Compound  System  Method  Remark  Result
non-crystalline Ga-Zn oxide of metal composition Ga:Zn = 1:1  11 O atoms (those within 4 Å of the defect) at interstitial H (charge -1; as H on metal; nearest metals Zn at 1.7 Å, Zn at 1.8 Å, Zn at 2.3 Å, Zn at 2.4 Å and Zn at 2.7 Å)  r²SCAN  not checked against measurements; a learned potential made the glass; usually not the lowest form at this charge; includes a lasting rearrangement of the glass; without the cell's charged background, about 0.2 eV higher per unit of positive charge  average initial-state O 1s BE shift vs. the same atoms in the defect-free cell -0.11 eV
amorphous mixed oxide of indium, gallium and zinc in the atomic proportions 1:2:1  11 non-hydroxyl O atoms (those within 4 Å of the defect) at interstitial H (charge -1; as a hydroxyl; nearest metals Ga at 2.3 Å, Ga at 2.4 Å, In at 2.5 Å, Ga at 2.6 Å and In at 2.9 Å)  r²SCAN  not checked against measurements; a learned potential made the glass; metals trap two of the electrons, and in HSE06 such forms are almost never as stable as charge +1; includes a lasting rearrangement of the glass; without the cell's charged background, about 0.2 eV higher per unit of positive charge  average initial-state O 1s BE shift vs. the same atoms in the defect-free cell -0.18 eV
amorphous mixed oxide of indium, gallium and zinc in the atomic proportions 3:1:1  20 O atoms (those within 4 Å of the defect) at an O vacancy with one H 3.9 Å away (charge -1; as H on metal; the missing O was bonded to 2 In and 1 Zn; the metals nearest to the vacant site are Ga at 1.1 Å, Zn at 1.8 Å, Zn at 2.0 Å, In at 3.3 Å and Zn at 3.4 Å)  r²SCAN  not checked against measurements; a learned potential made the glass; it may ionize in a larger cell; metals trap two of the electrons, and in HSE06 such forms are almost never as stable as charge +1; without the cell's charged background, about 0.2 eV higher per unit of positive charge  average initial-state O 1s BE shift vs. the same atoms in the defect-free cell -0.09 eV
non-crystalline In-Zn oxide of metal composition In:Zn = 5:1  10 non-hydroxyl O atoms (those within 4 Å of the defect) at interstitial H (charge +1; as a hydroxyl; nearest metals In at 2.6 Å, In at 2.8 Å, In at 2.9 Å, In at 2.9 Å and In at 3.1 Å)  r²SCAN  not checked against measurements; a learned potential made the glass; without the cell's charged background, about 0.2 eV higher per unit of positive charge  average initial-state O 1s BE shift vs. the same atoms in the defect-free cell 0.15 eV
non-crystalline Ga-Zn oxide of metal composition Ga:Zn = 2:1  11 O atoms (those within 4 Å of the defect) at an O vacancy (charge +2; the missing O was bonded to 3 Ga; nearest metals Ga at 1.9 Å, Ga at 1.9 Å, Ga at 2.1 Å, Ga at 3.2 Å and Zn at 3.5 Å)  r²SCAN  not checked against measurements; a learned potential made the glass; includes a lasting rearrangement of the glass; without the cell's charged background, about 0.2 eV higher per unit of positive charge  average initial-state O 1s BE shift vs. the same atoms in the defect-free cell 0.18 eV
amorphous mixed oxide of indium, gallium and zinc in the atomic proportions 2:1:1  13 O atoms (those within 4 Å of the defect) at an O vacancy holding one H (charge +1; as H on metal; the missing O was bonded to 1 In and 2 Ga; nearest metals Ga at 1.7 Å, Ga at 2.2 Å, In at 2.3 Å, In at 3.0 Å and Zn at 3.4 Å)  r²SCAN  not checked against measurements; a learned potential made the glass; without the cell's charged background, about 0.2 eV higher per unit of positive charge  average initial-state O 1s BE shift vs. the same atoms in the defect-free cell 0.07 eV
InGaZnO4 (amorphous, quench rate = 3 K/ps)  12 non-hydroxyl O atoms (those within 4 Å of the defect) at interstitial H (charge +1; as a hydroxyl; nearest metals Ga at 2.5 Å, In at 2.7 Å, Ga at 2.9 Å, In at 3.1 Å and Zn at 3.1 Å)  r²SCAN  not checked against measurements; a learned potential made the glass; without the cell's charged background, about 0.2 eV higher per unit of positive charge  average initial-state O 1s BE shift vs. the same atoms in the defect-free cell 0.11 eV
non-crystalline In-Ga oxide of metal composition In:Ga = 1:2  21 O atoms (those within 4 Å of the defect) at an O vacancy with one H 4.3 Å away (charge +1; as H on metal; the missing O was bonded to 1 In and 2 Ga; the metals nearest to the vacant site are Ga at 1.9 Å, In at 2.0 Å, Ga at 2.3 Å, In at 2.9 Å and Ga at 3.5 Å)  r²SCAN  not checked against measurements; a learned potential made the glass; without the cell's charged background, about 0.2 eV higher per unit of positive charge  average initial-state O 1s BE shift vs. the same atoms in the defect-free cell 0.17 eV
amorphous HfO2 on an amorphous InGaZnO4 substrate  model's 3 O atoms bonded to three Hf and one Zn in the amorphous HfO2 in a stack  PBEsol on HSE06 geometries  atoms' shifts narrowly missed their lab check; one small model of the interface  mean initial-state O 1s core-level shift (CLS), referenced to the average BE inside the a-HfO2 0.31 eV; lowest initial-state shift ΔEB of the O 1s level relative to its mean in the interior of the amorphous HfO2 0.07 eV; highest initial-state O 1s binding energy shift with respect to the average inside the a-HfO2 0.46 eV
amorphous In-Ga-Zn oxide (In:Ga:Zn = 3:2:1)  11 O atoms (those within 4 Å of the defect) at interstitial H (charge -1; as H on metal; nearest metals Zn at 1.6 Å, In at 1.9 Å, In at 2.8 Å, Ga at 3.1 Å and In at 3.4 Å)  r²SCAN  not checked against measurements; a learned potential made the glass; usually not the lowest form at this charge; includes a lasting rearrangement of the glass; without the cell's charged background, about 0.2 eV higher per unit of positive charge  average initial-state O 1s BE shift vs. the same atoms in the defect-free cell 0.04 eV
non-crystalline In-Ga oxide of metal composition In:Ga = 1:1  13 O atoms (those within 4 Å of the defect) at an O vacancy holding one H (charge +1; as H on metal; the missing O was bonded to 2 In and 2 Ga; nearest metals Ga at 1.6 Å, In at 2.2 Å, In at 2.3 Å, Ga at 2.6 Å and Ga at 3.6 Å)  r²SCAN  not checked against measurements; a learned potential made the glass; without the cell's charged background, about 0.2 eV higher per unit of positive charge  average initial-state O 1s BE shift vs. the same atoms in the defect-free cell 0.11 eV
non-crystalline In-Zn oxide of metal composition In:Zn = 1:5  11 non-hydroxyl O atoms (those within 4 Å of the defect) at interstitial H (charge -1; as a hydroxyl; nearest metals Zn at 2.5 Å, Zn at 2.6 Å, Zn at 2.6 Å, Zn at 2.7 Å and In at 2.7 Å)  r²SCAN  not checked against measurements; a learned potential made the glass; it may ionize in a larger cell; metals trap two of the electrons, and in HSE06 such forms are almost never as stable as charge +1; includes a lasting rearrangement of the glass; without the cell's charged background, about 0.2 eV higher per unit of positive charge  average initial-state O 1s BE shift vs. the same atoms in the defect-free cell -0.12 eV